Calculated properties

With DFT-r2SCAN, we obtain for Ga2InLu2N7Sc2 in Imm2 an average volume per atom of 11.6 A^3/atom.